DFT-r2SCAN predicts that a C dangling bond (backed by three C, a C on a Si site of the top layer) with As in place of the C near the interface of SiO2 on the polar faces of 4H-SiC (model 4) (1.1 Å from the SiO2/4H-SiC(0001) Si-face interface (interface 1), on the 4H-SiC side) (remark: one site in one model; one charge is only metastable; the same calculation in HSE06 missed its lab check) has a transition level above valence band of 4H-SiC (+1/0) of -0.23 eV and a transition level above valence band of 4H-SiC (0/-2) of 3.50 eV.